Calculated properties

r2SCAN+rVV10 predicts that a loss peak (mostly the symmetric stretch of H bonded to Ru and Si) in the infrared difference spectrum (after less before, reacting groups only, field normal to the surface, 20 cm-1 line width) of the step Cl* + SiH3* → SiH3Cl (earlier: SiH3Cl dissociates at its bond to Cl) on bare ruthenium (0001) substrate (in-plane cell area of 1.0 nm²) (remark: such values missed their lab check in r2SCAN+rVV10; the product may have lower forms) has a harmonic wavenumber of 1772 cm-1.
RPBE predicts that the (B<sub>Ge</sub> + As<sub>Ge</sub>) complex in Ge (germanium) (at the measured lattice, charge 0, C3v symmetry, local vibrational mode: the highest of 2, 2-fold degenerate) has a harmonic wavenumber (64-site cell, one k-point) of 558 cm-1.
HSE06 at r2SCAN's lattice predicts that the (N<sub>O</sub> + In<sub>Sn</sub>) complex in rutile tin dioxide in P4<sub>2</sub>/mnm (charge +3, C1 symmetry, local vibrational mode: the 2nd highest of 2 found about its light atoms, an asymmetric O-N-O stretch) (remark: its lab check passed, but had no case like this) has a harmonic wavenumber of 966 cm-1.
r2SCAN+rVV10 gives a loss peak (mostly the O-H stretch of hydrogen-bonded OH bonded to Hf and Si) in the infrared difference spectrum (after less before, reacting groups only, field normal to the surface, 20 cm-1 line width) of the step O-HfI3* + H2S → O-HfI2(SH)* + HI (earlier: HfI4 binds at O-H and loses I as HI) on OH-terminated α-cristobalite SiO<sub>2</sub>(101) with 4.9 single Si-OH groups per nm² (in-plane cell area of 1.6 nm²) (remark: such values missed their lab check in r2SCAN+rVV10; the product may have lower forms) a harmonic wavenumber of 3491 cm-1.
DFT (r2SCAN) gives the (H<sub>i</sub> + Ti<sub>Hf</sub>) complex in HfO<sub>2</sub> (hafnium oxide) in Pca2<sub>1</sub> (charge +1, C1 symmetry, local vibrational mode: the 2nd highest of 3, a bend or wag of H across its bond to O) a harmonic wavenumber of 986 cm-1 and a harmonic wavenumber (¹⁸O in place of ¹⁶O at an O 0.98 Å from the defect's H) of 984 cm-1.
hybrid DFT (HSE06) gives the N<sub>S</sub> defect in 2H-molybdenum disulfide (2H polytype, at the measured lattice, charge -1, C3v symmetry, local vibrational mode: the 3rd highest of 3, mostly of atoms other than the defect's N, in a phonon gap) (remark: its lab check passed, but had no case like this) a harmonic wavenumber of 264 cm-1.
HSE06 at r2SCAN's lattice predicts that the Be<sub>In</sub> defect in InP (indium phosphide) (charge -1, Td symmetry, local vibrational mode: the 2nd highest of 2, 3-fold degenerate, in a phonon gap) (remark: its lab check passed, but had no case like this) has a harmonic wavenumber (64-site cell, one k-point) of 246 cm-1.
DFT (r2SCAN) gives the (Zr<sub>La</sub> + N<sub>O</sub>) complex in hexagonal lanthanum oxide in P-3m1 (charge +3, at a 4-fold site of O, C1 symmetry, further mode above the host's phonon bands: the only one, largest on an O with 1 Zr, 3 La and 5 O as neighbours) a harmonic wavenumber of 598 cm-1.
r2SCAN+rVV10 predicts that the band of the Mo-O stretch of O bonded to two Co and Mo (one mode per cell) at the reacting site after the step MoO2Cl2 → MoOCl2* + O* on bare cobalt (0001) substrate (in-plane cell area of 0.8 nm²) (remark: such values missed their lab check in r2SCAN+rVV10; the product may have lower forms) has a harmonic wavenumber of 715 cm-1.
DFT (PBEsol) predicts that the band of the wag of CH2 bonded to C and Ir (one mode per cell) at the reacting site after the step Pt(MeCp)Me3 → C9H15Pt* + H* (Pt(MeCp)Me3 dissociates at a C-H bond of the ring's methyl) on bare iridium (111) substrate (in-plane cell area of 1.0 nm²) (remark: such values missed their lab check in r2SCAN+rVV10; the product may have lower forms) has a harmonic wavenumber of 970 cm-1.
DFT (r2SCAN) predicts that the (H<sub>i</sub> + Mo<sub>W</sub>) complex in 2H-tungsten disulfide (2H polytype, at the measured lattice, charge 0, Cs symmetry, local vibrational mode: the 2nd highest of 4, a bend or wag of H across its bond to S) has a harmonic wavenumber of 680 cm-1, a harmonic wavenumber (D in place of the defect's H) of 493 cm-1 and a harmonic wavenumber (³⁴S in place of ³²S at an S 1.40 Å from the defect's H) of 679 cm-1.
r2SCAN+rVV10 gives the band of the antisymmetric C-H stretch of CH3 bonded to Al (2 modes per cell) at the reacting site after the step AlMe2(OiPr) → AlMe(OiPr)* + Me* on bare molybdenum (110) substrate (in-plane cell area of 1.1 nm²) (remark: such values missed their lab check in r2SCAN+rVV10; the product may have lower forms) a harmonic wavenumber (intensity-weighted mean) of 3088 cm-1, an anharmonic wavenumber (Morse estimate) of 2960 cm-1 and a harmonic wavenumber with D in place of H of 2283 cm-1.
HSE06 at r2SCAN's lattice gives C on O's site next to Y on Zr's site in HfZrO4 in Pc (polar orthorhombic phase, Hf and Zr in alternate (001) planes, charge -1, at a 4-fold site of O, C1 symmetry, local vibrational mode: the only one, an asymmetric Hf-C-Zr stretch) (remark: its lab check passed, but had no case like this) a harmonic wavenumber of 854 cm-1.
DFT (PBEsol) predicts that the band of the C-H stretch of CH3 bonded to N (mixed with the antisymmetric C-H stretch of CH3 bonded to N; the higher in wavenumber of 2 such; 2 modes per cell) at the reacting site before the step N-Hf(NH2)(NMe2)2* + NH3 → N-Hf(NH2)2(NMe2)* + HNMe2 (earlier: Hf(NMe2)4 binds at N-H and loses NMe2 as HNMe2, then NH3 replaces the grafted group's NMe2 with NH2, releasing HNMe2) on β-Si<sub>3</sub>N<sub>4</sub>(0001) surface terminated with 6.0 NH<sub>2</sub> and 6.0 NH per nm² (in-plane cell area of 1.5 nm²) (remark: such values missed their lab check in r2SCAN+rVV10) has a harmonic wavenumber (intensity-weighted mean) of 3003 cm-1.
DFT (PBEsol) gives the band of the symmetric Hf-N stretch of N bonded to two C and Hf (mixed with the rock of CH3 bonded to N; symmetric N-C stretch of CH3 bonded to N; one mode per cell) at the reacting site after the step O-H* + Hf(NMe2)4 → O-Hf(NMe2)3* + HNMe2 on Si<sub>0.5</sub>Ge<sub>0.5</sub>(100) surface with OH on the dimer Si and H on the dimer Ge, in a zigzag pattern along each row (in-plane cell area of 1.2 nm²) (remark: one random arrangement of the alloy; the product may have lower forms) a harmonic wavenumber of 521 cm-1.
rev-vdW-DF2 predicts that the band of the antisymmetric deformation of SiH3 bonded to Si (4 modes per cell) at the reacting site after the step Si2H6(g) → SiH3* + SiH3* (at two neighbouring top atoms (bare Si and bare Si)) on Si(111) surface with all other sites capped by H (in-plane cell area of 1.2 nm²) (remark: the product may have lower forms) has a harmonic wavenumber (intensity-weighted mean) of 902 cm-1.
r2SCAN+rVV10 predicts that the band of the skeletal bend at Al bonded to two Cl and two O (mixed with the In-O stretch of OH bonded to Al and In; one mode per cell) at the reacting site before the step O-H* + O-AlCl2* → (O)2AlCl* + HCl (earlier: AlCl3 monomer binds at O-H and loses Cl as HCl) on amorphous InGaZnO<sub>4</sub> with a surface OH density of 6.9 nm⁻² (in-plane cell area of 1.2 nm²) (remark: such values missed their lab check in r2SCAN+rVV10; one small patch, and a learned potential made the glass; other bonds also changed, which the equation doesn't show; less sure, as it couples to atoms that were held) has a harmonic wavenumber of 450 cm-1.
DFT (r2SCAN) predicts that the (F<sub>i</sub> + Mg<sub>Si</sub>) complex in 4H-silicon carbide (4H polytype, charge 0, Cs symmetry, local vibrational mode: the 4th highest of 6, mostly of atoms other than the defect's F and Mg, in a phonon gap) (remark: its lab check passed, but had no case like this) has a harmonic wavenumber of 695 cm-1 and a harmonic wavenumber (²⁶Mg in place of ²⁴Mg at the defect's Mg) of 694 cm-1.
HSE06-D3(BJ) gives the band of the Al-O stretch of O bonded to Al and Hf (mixed with the Hf-O stretch of O bonded to Al and Hf; one mode per cell) at the reacting site after the step O-H* + HfCl4 → O-HfCl3* + HCl on AlN(10-10) with OH and H coadsorbed one per site on all first-layer Al and N atoms respectively (in-plane cell area of 0.9 nm²) (remark: the product may have lower forms) a harmonic wavenumber of 938 cm-1.
DFT (r2SCAN) predicts that the (V<sub>Ga</sub> + S<sub>As</sub>) complex in GaAs (gallium arsenide) (charge 0, C3v symmetry, local vibrational mode: the only one, 2-fold degenerate) (remark: the ground state's spin is unsure; a nearby empty level may soften the modes too much; another spin is lower in r2SCAN; may lie within the host's longitudinal optical band) has a harmonic wavenumber of 298 cm-1, a harmonic wavenumber (64-site cell, one k-point) of 301 cm-1 and a harmonic wavenumber (³⁴S in place of ³²S at the defect's S) of 291 cm-1.
PBEsol at r2SCAN's lattice gives the (Ti<sub>In</sub> + Si<sub>In</sub>) complex in c-indium oxide (charge +2, C1 symmetry, local vibrational mode: the 3rd highest of 5 found about its light atoms) (remark: its lab check passed, but had no case like this) a harmonic wavenumber of 707 cm-1.
DFT (r2SCAN) predicts that the (Si<sub>Al</sub> + Si<sub>Al</sub>) complex in AlAs (aluminum arsenide) (charge 0, Cs symmetry, local vibrational mode: the 4th highest of 6 found about its light atoms, mostly of atoms other than the defect's Si and Si, in a phonon gap) (remark: its lab check passed, but had no case like this; the defect has a further local mode, which wasn't calculated) has a harmonic wavenumber of 302 cm-1 and a harmonic wavenumber (³⁰Si in place of ²⁸Si at both of the defect's Si) of 302 cm-1.
DFT (r2SCAN) predicts that the (P<sub>Si</sub> + Al<sub>Si</sub>) complex in zircon (ZrSiO<sub>4</sub>) (charge 0, Cs symmetry, local vibrational mode: the only one) (remark: its lab check passed, but had no case like this; may lie within the host's longitudinal optical band) has a harmonic wavenumber of 1132 cm-1.
DFT (PBEsol) gives the band of the Ga-Cl stretch of Cl bonded to Ga (one mode per cell) at the reacting site after the step HfCl4 → HfCl3* + Cl* on uncovered GaN(10-10) (in-plane cell area of 1.0 nm²) (remark: the product may have lower forms; less sure, as it couples to atoms that were held) a harmonic wavenumber of 370 cm-1.